Crystal, Symmetry, Case, Theory, Remark, Result
intermetallic VAgAl2, "P4/mmm, tetragonal", -, vdW-DF-C09, doubtful: it includes the strain energy of another functional's geometry, formation energy from the elements -0.1 eV/atom
intermetallic NbNiPt, "Pmmn, orthorhombic", -, GGA-PBEsol, -, theoretical E_gap 0.0 eV
calcium bismuth oxide Ca10Bi4O3, "I4/mmm, tetragonal", "O-site N (N_{O}) (6-fold site), 1 in 6", MACE-MPA-0 (machine-learned potential), -, substitutional energy 3.0 eV
Ba4SrGaAl5, P-6m2, "neutral Ba vacancy (16-fold site), 44-atom cell", r²SCAN+SOC, -, DOS near EF (about ±0.4 eV) 0.643 states/eV per atom
(100) intermetallic YPdAuAg surface, "I-4m2, tetragonal", 8.3 Å film, MS1, doubtful: it includes the strain energy of another functional's geometry, surface energy 1.2 J/m2
cesium cadmium fluoride Cs2CdF4, "I4/mmm, tetragonal", -, DFT-LDA, -, theoretical E_gap 3.7 eV
thallium gallium selenide TlGaSe2, "I4/mcm, tetragonal", -, PBEsol+D3, -, C44 19.50 GPa; ν (Hill average) 0.275; isotropic aggregate VP 2.996 km s⁻¹; polycrystalline shear wave velocity 1.669 km s⁻¹; elastic Debye temperature θD 188.9 K
intermetallic RhAl3, "P42/mnm, tetragonal", -, BEEF-vdW, -, DOS near EF (about ±0.4 eV) 0.224 states/eV per atom
(001) intermetallic YIr4Ga6 surface, "I-42m, tetragonal", 13.8 Å film, DFT-LDA, -, DOS near EF (about ±0.2 eV) 0.542 states/eV per atom
intermetallic BaMgAu2Zn, -, "slab cut parallel to the (100) plane, about 9 Å thick, with Cd for the outermost Au", r²SCAN, -, theoretical E_gap 0.0 eV
Hf4Ir3Cu, Pmm2, "Ni substituting for Cu, 1 in 4", r²SCAN, -, DOS near EF (about ±0.4 eV) 0.566 states/eV per atom
(10-10) intermetallic YIrBi surface, "P-62m, hexagonal", 13.1 Å film, PET-OMat-S (machine-learned potential), -, surface energy 0.9 J/m2
(010) intermetallic Co2PdNi3 surface, "C2/m, monoclinic", 11.4 Å film, r²SCAN, doubtful, DOS near EF (about ±0.2 eV) 0.917 states/eV per atom
(100) intermetallic LaAu2GaSn surface, "P4/nmm, tetragonal", 6.8 Å film, optB88-vdW, -, vacuum work function 3.9 eV
intermetallic Ru7Ir3, "P-6m2, hexagonal", "Ru-site Cu (Cu_{Ru}) (site 1 of 4), 4.76% Cu", GGA-PBEsol, -, DOS near EF (about ±0.4 eV) 0.887 states/eV per atom
molybdenum tungsten oxide Mo3WO6, "R3, rhombohedral", -, r²SCAN, -, cell volume per atom 11 Å^3/atom
(10-10) intermetallic Y3ZnAl2 surface, "P-3m1, trigonal", 4.4 Å film, rSCAN, doubtful: it includes the strain energy of another functional's geometry, surface energy 1.2 J/m2
tantalum niobium phosphide TaNbP2, "C2, monoclinic", "neutral Ta vacancy (V_{Ta}) (site 2 of 2), 36-atom cell, from the pure elements", HSE, doubtful: it includes the strain energy of another functional's geometry, energy of formation 5.3 eV
Ta2NbWSe8, Pmm2, "Bi substituting for Se (next to 1 Ta and 2 W), 1 in 16", rVV10, -, DOS near EF (about ±0.4 eV) 0.620 states/eV per atom
lanthanum tin selenide LaSnSe, "P4/nmm, tetragonal", "neutral antisite Sn on the La sublattice (Sn_{La}), 24-atom cell", rev-vdW-DF2, -, DOS near EF (about ±0.4 eV) 0.486 states/eV per atom
intermetallic MnAu3, "I4/mmm, tetragonal", -, r²SCAN, -, magnetic moment 1.1 μB per atom
BaNiGe2, R-3m, -, r²SCAN, -, DOS near EF (about ±0.2 eV) 0.398 states/eV per atom; average Fermi velocity 5.538 10⁵ m/s
cesium potassium antimonide CsKSb3, "Fmmm, orthorhombic", -, HSE, -, theoretical maximum bandgap in the neighbourhood of the Fermi energy 0.298 eV; theoretical highest occupied to lowest unoccupied eigenvalue gap 0.298 eV
FrRb2Ag3Sb2, R-3m, "neutral Fr vacancy, 32-atom cell", r²SCAN+D4, doubtful, M_tot per cell 0.002 Bohr magnetons; maximum atom-resolved spin moment 0.000 Bohr magnetons